DFT results

formula; space group; method; result
tetragonal Sc5Co4Rh; #123; r2SCAN meta-GGA; "avg. Bader charge (Sc) 1.45 e; avg. Bader charge (Co) -1.41 e; avg. Bader charge (Rh) -1.62 e"
Pt5IrSe12; C2/m; r²SCAN+rVV10; "avg. Bader charge (Pt) 0.15 e; avg. Bader charge (Ir) 0.26 e; avg. Bader charge (Se) -0.09 e"
L21 Co2FeGa; -; r2SCAN meta-GGA; "avg. Bader charge (Co) -0.29 e; avg. Bader charge (Fe) 0.35 e; avg. Bader charge (Ga) 0.23 e"
monoclinic C2H6KNO4S2; #14; r²SCAN+rVV10; "avg. Bader charge (K) 0.90 e; avg. Bader charge (C) -0.22 e; avg. Bader charge (O) -1.41 e; avg. Bader charge (N) -1.79 e; avg. Bader charge (H) 0.10 e; avg. Bader charge (S) 3.17 e"
Ac2AgP2O; C2/m; r2SCAN meta-GGA; "avg. Bader charge (Ac) 2.00 e; avg. Bader charge (Ag) -0.12 e; avg. Bader charge (P) -1.22 e; avg. Bader charge (O) -1.45 e"
Mn2AuN; P21/m; r2SCAN meta-GGA; "avg. Bader charge (Mn) 1.14 e; avg. Bader charge (Au) -0.66 e; avg. Bader charge (N) -1.62 e"
Au8Zn2Al; C2/m; r2SCAN meta-GGA; "avg. Bader charge (Au) -0.42 e; avg. Bader charge (Zn) 0.68 e; avg. Bader charge (Al) 2.02 e"
cubic TiMnPtGa; #216; r2SCAN meta-GGA; "avg. Bader charge (Ti) 1.36 e; avg. Bader charge (Mn) 0.24 e; avg. Bader charge (Pt) -1.72 e; avg. Bader charge (Ga) 0.11 e"
monoclinic Li4ScUO6; #5; r²SCAN+U; "avg. Bader charge (Li) 0.91 e; avg. Bader charge (Sc) 2.04 e; avg. Bader charge (U) 2.70 e; avg. Bader charge (O) -1.39 e"
rhombohedral Mg4Au2Sn; #166; r2SCAN meta-GGA; "avg. Bader charge (Mg) 1.54 e; avg. Bader charge (Au) -2.48 e; avg. Bader charge (Sn) -1.22 e"
Bi4As2Se3; P-3m1; r²SCAN+rVV10; "avg. Bader charge (Bi) 0.93 e; avg. Bader charge (As) -0.80 e; avg. Bader charge (Se) -0.70 e"
triclinic C15H14N2O6; #2; r²SCAN+rVV10; "avg. Bader charge (C) 0.31 e; avg. Bader charge (H) 0.15 e; avg. Bader charge (O) -0.98 e; avg. Bader charge (N) -0.47 e"
tetragonal KLaS4; #125; r²SCAN+rVV10; "avg. Bader charge (K) 0.82 e; avg. Bader charge (La) 1.88 e; avg. Bader charge (S) -0.68 e"
orthorhombic V6FeRu; #65; r2SCAN meta-GGA; "avg. Bader charge (V) 0.46 e; avg. Bader charge (Fe) -1.04 e; avg. Bader charge (Ru) -1.72 e"
tetragonal FeRh15Ir4; #123; r2SCAN meta-GGA; "avg. Bader charge (Fe) 0.76 e; avg. Bader charge (Rh) -0.01 e; avg. Bader charge (Ir) -0.17 e"
orthorhombic Na2AlF5; #63; r2SCAN meta-GGA; "avg. Bader charge (Na) 0.91 e; avg. Bader charge (Al) 2.64 e; avg. Bader charge (F) -0.89 e"